r²SCAN predicts that Sr<sub>2</sub>SiF<sub>8</sub> (No. 12) (remark: without LO-TO splitting) has a top zone-centre optical mode of 812 cm^-1.